bare Si0.5Ge0.5(100), with buckled dimers (p(2×2)), surface Si atom (bonded to Si and 2 Ge, and to C of the adsorbate; 0.5 Å below the adsorbate-free surface's top heavy atom) beside intact adsorbed hexafluorobutadiene, coverage 0.82 per nm²; HSE06 ΔSCF on r²SCAN+rVV10 geometries (remark: its lab check passed, but had no case like this; one random arrangement of the alloy); Si 2p3/2 core-level binding energy (CLBE, from the surface's pre-adsorption vacuum level, aligned to one measured peak) 104.39 eV; XPS chemical shift of Si 2p3/2 from the substrate component 0.16 eV
dimerized Si(100) (2×1) with a monolayer of Cl, one on each dimer atom, surface Si atom (bonded to 3 Si, and to C of the adsorbate; 1.8 Å below the adsorbate-free surface's top heavy atom) beside reacted AlHMe2 (split into CH4AlCl (with Cl from the slab, on Cl) and CH3 (on Si)), coverage 0.85 per nm²; r²SCAN ΔSCF on r²SCAN+rVV10 geometries (remark: its lab check passed, but had no case like this; other products may be lower); Si 2p3/2 core-level binding energy (CLBE, from the surface's pre-adsorption vacuum level, aligned to one measured peak) 105.21 eV; XPS chemical shift of Si 2p3/2 from the substrate component 0.29 eV; initial-state contribution to the Si 2p3/2 core-level shift relative to the substrate peak 0.06 eV; core-hole screening contribution to the Si 2p3/2 BE shift relative to the substrate signal 0.23 eV